Simulation summary

When the band of the symmetric Si-O stretch of O bonded to two Si (mixed with the Si-C stretch of CH2 bonded to C and Si; the lower in wavenumber of 2 such; one mode per cell) at the reacting site after the step O-H* + O-Si(nPr)Cl2* → (O)2Si(nPr)Cl* + HCl (earlier: Si(nPr)Cl3 binds at O-H and loses Cl as HCl) on OH-terminated amorphous SiO₂ (4.1 OH nm⁻²) (lateral cell size 1.5 nm²) is calculated with r²SCAN+rVV10 (remark: one small patch, and a learned potential made the glass; the product may have lower forms; less sure, as it couples to atoms that were held), the contribution of the assigned motion to the band is 34 %.